Computed values

## two-atom system of uncharged C and Sr in free space, lowest unrestricted SCF solution located
scalar-relativistic MP2 results
remark: unlike r2SCAN's
net number of unpaired electrons at 1.8 Å: 0.00

## indium interstitial in hydrogenated SiCN glass, 39 at.% hydrogen, q = +1 e, averaged over the simulation cells
r²SCAN results
remark: the glass is a bond-switching model
Bader charge of In at the start of migration: 0.75 e
net spin moment at the initial site of the migration path: 0 μB
nearest-neighbour distance of In in the initial state of migration: 2.50 Å
E$_{strain}$ of the glass (initial state of migration): 0.44 eV

## bare W(110), Mo(CO)6 adsorbed on a full inhibitor layer of octylphosphonic acid (bound by OctPO3H2 → PC8H18O3* + ½ H2; 5.4 per nm²), 1.48 nm² cell
transition-state theory on r²SCAN+rVV10 results
remark: not checked against measurements; with estimated vibrations
activation energy for molecular desorption from the Arrhenius equation at 250 °C: 0.40 eV
log10 of the desorption prefactor of the molecularly adsorbed species in s⁻¹ at 250 °C: 16.4
log10 of the molecular desorption rate constant in s⁻¹ at 150 °C: 11.6
log10 of the molecular desorption rate constant in s⁻¹ at 250 °C: 12.6

## hydroxylated bixbyite In$_{2}$O$_{3}$(111) with 3.4×10¹⁴ cm⁻² bridging OH groups, reaction O-H* + MoO2Cl2 → O-MoO2Cl* + HCl (first ligand exchange), in-plane supercell area 1.78 nm²
r²SCAN+rVV10 results
remark: a more strongly bound state lies off this path
zero-point correction to E$_{a}$ from the adsorbed state: -0.14 eV
ZPE correction to the adsorption energy of the unreacted adsorbed state: 0.06 eV

## titanium nitride (TiN) [#225], Ni-for-N substitution, chemical-potential range limited by precipitation of the pure elements or by vacancies forming spontaneously, without other compounds as competing phases
RPBE on r²SCAN geometries results
remark: not checked against measurements
solution energy of Ni under Ti-rich conditions, relative to bulk Ni: 2.60 eV
solution energy of Ni under N-rich conditions, relative to bulk Ni: 4.37 eV

## adsorbed BC on Si-terminated TaSi$_{2}$(10$\bar{1}$2)
r²SCAN+rVV10//rev-vdW-DF2 results
remark: the same calculation in rev-vdW-DF2 missed its lab check
energy of formation from BH$_{3}$(g), CH$_{4}$(g) and H$_{2}$(g): 0.57 eV

## AlCl3 on aminated monoclinic-phase HfO2(001), 3.8 μ₂-NH2 and 3.8 μ₂-OH per nm², associative (non-dissociative) adsorption at 0.95 nm⁻²
ωB97M-V//r²SCAN+rVV10 results
remark: not checked against measurements; the surface is metastable, as it has a lower form
E$_{ad}$ referenced to 0.5 Al$_{2}$Cl$_{6}$: -1.98 eV

## a free-standing (100) film of 6 cation layers cut from rock salt (Fm-3m) AlN, bare
r²SCAN+rVV10 results
remark: not checked against measurements
average metal–nitrogen bond distance for surface N bonded to 5 cations: 2.02 Å
⟨q$_{Bader}$⟩ of surface N_5c: -2.43 e

## R3m phase of InGaZnO$_{4}$ with titanium impurities occupying 4% of the gallium lattice sites (4.9×10²⁰ per cm³), crystal with Ga and Zn in separate layers, periodic array of neutral dopants, at the undoped r2SCAN lattice, site symmetry 3m
r²SCAN results
remark: not checked against measurements
avg. NN bond length at the Ti atom: 1.906 Å
min. NN distance of Ti: 1.868 Å
maximum Ti–ligand bond length: 1.975 Å
displacement of the Ti atom from its ideal lattice site: 0.01 Å
average nearest-neighbor distance of the replaced atom in the undoped crystal: 1.932 Å

## CH$_{3}$CH_ads on molybdenum (321)
r²SCAN+rVV10//rev-vdW-DF2 results
remark: the same calculation in rev-vdW-DF2 missed its lab check
formation energy relative to CH$_{4}$(g) and H$_{2}$(g): 0.90 eV

## gaseous (benzene)(1,3-cyclohexadiene)ruthenium (Ru(C6H6)(chd)), C atom (bonded to H, 2 C and Ru; C-C 1.43 to 1.52 Å, C-Ru 2.16 Å; one of 2 alike), isolated, in vacuum
r²SCAN ΔSCF on r²SCAN+rVV10 geometries results
remark: its lab check passed, but lacked some of these elements
C 1s CEBE (vs. vacuum, calibrated to one measured line): 289.13 eV
ΔE$_{B}$(C 1s) relative to C bound to 4 H in CH$_{4}$(g): -1.71 eV
initial-state contribution to the C 1s core-level shift relative to C bonded to 4 H in gas-phase CH$_{4}$: 0.24 eV
final-state relaxation contribution to the C 1s chemical shift from carbon bonded to 4 hydrogen atoms in the free CH$_{4}$ molecule: -1.95 eV

## aqueous cleavage of the Si-O bond of Si(CH=CH2)(OH)2-OSiH3 (a cluster model of a low-k film or a silane's monolayer) by F⁻, with 3 extra explicit water molecules and 1 M etchant, via an associative route
PBE0-D3(BJ)/SMD//B3LYP-D4 results
remark: this method missed its lab check
Gibbs free energy of the reactant complex relative to the separated reactants at 25 °C: 11.2 kJ mol⁻¹
ΔG$_{TS1}$ relative to the sum of the isolated reactants (Si–F bond making, T = 25 °C): 47.0 kJ mol⁻¹
ΔG$_{IM}$ relative to the sum of the isolated reactants (adduct intermediate, T = 25 °C): 39.7 kJ mol⁻¹
G$_{rel}$(TS2) at 25 °C (Si–O bond rupture, isolated reactants = 0): 61.3 kJ mol⁻¹
Gibbs free energy change from the separated reactants to the product complex at 25 °C: 23.1 kJ mol⁻¹

## 4H-silicon carbide, In-for-C substitution, 4H, hexagonal C site, charge state -1
PBEsol results
remark: from a small supercell, whose images affect the defect strongly
In self-force constant along the softest principal axis: 21.5 eV/Å²
middle eigenvalue of the on-site force-constant matrix of In: 23.1 eV/Å²
on-site force constant of In along the stiffest direction: 23.1 eV/Å²

## GaN:Be (P63mc, [Be] = 1.2×10²¹ cm⁻³, 2.78% of Ga sites), neutral dopants arranged periodically, fixed undoped r2SCAN cell, without spin-orbit interaction
r²SCAN results
remark: not checked against measurements
valence-band shift ΔE$_{v}$ relative to the undoped crystal, aligned at the host cores: 0.072 eV
spectral weight P$_{Km}$(k) of the valence band edge state: 96 %
Be character at the top of the valence band: 0.4 %
doping-induced conduction band edge shift (aligned at the host cores): 0.084 eV
CBM spectral weight: 99 %
Be character at the bottom of the conduction band: 0.4 %

## dissociation of adsorbed C$_{2}$H$_{4}$ into adsorbed CH$_{2}$CH and H on Co(0001)
RPBE//rev-vdW-DF2 results
activation energy from the adsorbed reactant: 0.68 eV
transition-state energy referenced to the vapor-phase reactant: 0.41 eV

## gas-phase electron-impact dissociative ionization MnH + e⁻ → H⁺ + Mn + 2e⁻
B2GP-PLYP-D3(BJ)//ωB97X-D3(BJ) results
remark: not checked against measurements; a ground state's spin is unsure
thermodynamic threshold (T = 0 K): 15.02 eV

## gaseous InF⁻, doublet, anion of: indium monofluoride
ωB97X-D3(BJ) results
Hirshfeld atomic charge of In: -0.50 e
Hirshfeld atomic charge of F: -0.50 e
Hirshfeld spin density on In: 0.97
Hirshfeld spin density on F: 0.03

## F_i defect in amorphous In-Ga-Zn oxide, cation ratio In:Ga:Zn = 1:1:2, -1 charge state, F as fluoride coordinated to one Ga (1.95 Å) and two In (2.38, 2.39 Å)
r²SCAN results
remark: a learned potential made the glass
highest harmonic vibrational frequency of the defect atoms (host fixed): 382 cm^-1
Bader charge of that F: -0.81 e

## amorphous gallium zinc oxide with an atomic Ga:Zn ratio of 1:5, Ga atom (with a share of the trapped electrons; neighbours O at 1.90, 1.93 and 1.97 Å; nearest metal Zn at 2.41 Å; 2.93 Å from the defect) at an O vacancy holding one H (charge -1; as H on metal; the missing O was bonded to 1 Ga and 2 Zn; nearest metals Zn at 1.8 Å, Zn at 2.1 Å, Zn at 2.7 Å, Zn at 2.7 Å and Ga at 2.9 Å)
LAK ΔSCF on r²SCAN geometries results
remark: not checked against measurements; a learned potential made the glass; metals trap two of the electrons, and in HSE06 such forms are almost never as stable as charge +1; without the cell's charged background, about 0.2 eV higher per unit of positive charge
Ga 2p core-level shift (CLS) from the mean Ga binding energy in the pristine film: -0.37 eV

## otherwise clean GaAs(001)-c(4×4)α, reaction C2H5* → H* + C2H4(g) (β-hydride elimination; the group's β H atom goes to a surface Ga atom that is two bonds from its site) at the two atoms of one dimer (Ga-C2H5 and bare As), dimer at the centre of its block, simulation cell of 1.28 nm²
rev-vdW-DF2//r²SCAN+rVV10 results
remark: not checked against measurements
overall reaction energy, products separated: 1.73 eV
surface reaction energy excluding product desorption: 1.24 eV
product desorption energy: 0.49 eV

## gas-phase reaction PH2(OSiMe3) → PH + SiMe3(OH)
PBE0-D3(BJ) results
remark: not checked against measurements; the products need a change of spin
enthalpy of activation at 298 K (one step): 264.0 kJ mol⁻¹
one-step entropy change on activation at 298 K and 1 bar: 2 J/(mol K)

## Al(CH3)2Cl2 adsorbed on Al/Rh-terminated RhAl(110)
optB88-vdW//rev-vdW-DF2 results
remark: the same calculation in rev-vdW-DF2 missed its lab check
formation energy referenced to solid Al and gas-phase CH$_{4}$, HCl and H$_{2}$: -2.65 eV

## w-Al$_{0.67}$Sc$_{0.33}$N:(Be,O) with Be substituting 8.33% of cations and O substituting 8.33% of anions, zero external stress, random alloy modelled by one Al$_{28}$Sc$_{16}$Be$_{4}$N$_{44}$O$_{4}$ SQS, no domain walls
PBEsol results
remark: not checked against measurements; functionals disagree widely
piezoelectric coefficient e$_{33}$: 2.76 C/m2

## unsupported 8-cation-layer (101) slab cleaved from ferroelectric o-ZrO$_{2}$ (Pca21), polar axis along c, under -3% biaxial strain, clean surfaces labeled by the as-cut polarization
r²SCAN+rVV10 results
remark: not checked against measurements; the film left that phase as it relaxed, and what it became depends on the search
average M–O_2c bond length on the positive polar face: 2.05 Å
average Bader charge on O atoms bonded to 2 cations at the positively polarized surface: -1.24 e
average M–O_3c bond length on the positive polar face: 2.15 Å
average Bader charge on O atoms bonded to 3 cations at the positively polarized surface: -1.30 e